Within r²SCAN, HfPtGe (Pnma) is found to have a Ge 4p orbital occupancy per atom of 3.1 and a centroid of the occupied Ge 4p PDOS (E<sub>F</sub> = 0) of -4.31 eV.

Y5Pt4 (Pnma) was studied in r²SCAN, where its Y 4d orbital occupancy per atom equals 2.0, its centroid of the occupied Y 4d PDOS (E<sub>F</sub> = 0) equals -2.70 eV, its Pt 5d orbital occupancy per atom equals 9.0 and its centroid of the occupied Pt 5d PDOS (E<sub>F</sub> = 0) equals -3.63 eV.

RbBe<sub>4</sub>(BO<sub>3</sub>)<sub>3</sub> (Pnma) was studied in r²SCAN, where its Rb 4p orbital occupancy per atom equals 5.9, its normalized first moment of the occupied Rb 4p projected density of states about the VBM equals -8.58 eV, its B 2p orbital occupancy per atom equals 1.1, its normalized first moment of the occupied B 2p projected density of states about the VBM equals -4.44 eV, its O 2p orbital occupancy per atom equals 5.0 and its normalized first moment of the occupied O 2p projected density of states about the VBM equals -2.96 eV.

Tl<sub>2</sub>BiInCl<sub>6</sub> (R3) was studied in r2SCAN+rVV10, where its In 5s orbital occupancy per atom equals 1.8, its normalized first moment of the occupied In 5s projected density of states about the VBM equals -2.22 eV, its In 5p orbital occupancy per atom equals 0.9, its Cl 3p orbital occupancy per atom equals 5.4 and its normalized first moment of the occupied Cl 3p projected density of states about the VBM equals -2.94 eV.

Ta5RuRh4 (P4/mmm) was studied in r²SCAN, where its Ta 5d orbital occupancy per atom equals 3.9, its centroid of the occupied Ta 5d PDOS (E<sub>F</sub> = 0) equals -2.77 eV, its Ru 4d orbital occupancy per atom equals 7.3, its centroid of the occupied Ru 4d PDOS (E<sub>F</sub> = 0) equals -2.94 eV, its Rh 4d orbital occupancy per atom equals 8.2 and its centroid of the occupied Rh 4d PDOS (E<sub>F</sub> = 0) equals -3.22 eV.

Li<sub>2</sub>CaSiSe<sub>4</sub> (I-42m) was studied in r²SCAN, where its Si 3p orbital occupancy per atom equals 2.3, its Se 4p orbital occupancy per atom equals 5.0 and its normalized first moment of the occupied Se 4p projected density of states about the VBM equals -2.25 eV.

orthorhombic AgF4K2Rb (Cmcm) was studied in r²SCAN, where its F 2p orbital occupancy per atom equals 5.8 and its normalized first moment of the occupied F 2p projected density of states about the VBM equals -2.25 eV.

Within r²SCAN, Sc<sub>5</sub>Ni<sub>2</sub>Cu (I4/mcm) is found to have a Sc 3d orbital occupancy per atom of 1.9, a centroid of the occupied Sc 3d PDOS (E<sub>F</sub> = 0) of -1.63 eV, a Ni 3d orbital occupancy per atom of 8.9, a centroid of the occupied Ni 3d PDOS (E<sub>F</sub> = 0) of -2.30 eV, a Cu 3d orbital occupancy per atom of 9.7 and a centroid of the occupied Cu 3d PDOS (E<sub>F</sub> = 0) of -3.21 eV.